Calculated properties

crystal, space group, functional, volume [A^3/atom]
Mn2VI6, C2/m, r2SCAN+U+rVV10, 33.6
Tl2HgTeSe, P21/m, r2SCAN+rVV10, 31.1
Ba3InAl2O8, C2/m, r2SCAN, 15.3
La6RuRh, R-3, r2SCAN, 35.0
La2Co3CuGe4, P-4m2, r2SCAN, 17.6
CsNaOs2O8, P-3m1, r2SCAN, 21.2
Zn3In5, P-1, r2SCAN, 22.8
CaPt2ZnSi2, P-3m1, r2SCAN, 17.5